## GeOS3Si [P1, #1]
r2SCAN results
mean distance from S to its 2 nearest neighbours: 2.172 Å

## O5Ta2(010) slab [Cmmm, #65], 12.9 Å slab
HSE06@PBE results
electron affinity: 3.97 eV
measured: O5Ta2 (phase not stated): electron affinity 3.3 eV

## ordered In0.75Ga0.25Sb [R3m, #160], neutral In antisite on the Sb site (site 4 of 4), vs. pure elements, 32 atoms/cell
optB88-vdW results
remark: doubtful: it includes the strain energy of another functional's geometry
formation energy: 1.12 eV

## Cd3Mg2O6Zn [Cm, #8]
PBE results
hole mass (harmonic mean over directions): 0.572 m_e
energy of mixing from MgZn2O3 and MgCd2O3 in the Cm structure: 10.63 meV/atom

## ordered Ga0.5Al0.5N(11-20) slab [P3m1, #156], 7.9 Å slab
PBE+D3 results
remark: doubtful: it includes the strain energy of another functional's geometry
surface energy: 2.27 J/m2

## AlN3Sc2(001) slab [Immm, #71], 18.5 Å slab
LDA results
ionization potential: 3.68 eV

## zinc-blende BP(110) slab [F-43m, #216], 9.6 Å slab
HSE06 results
calculated band gap: 1.23 eV
measured: bulk BP (zinc blende, F-43m): band gap 2.0 eV

## TiPdGe [P31m]
r2SCAN results
density of states within about 0.4 eV of the Fermi level: 0.571 states/eV per atom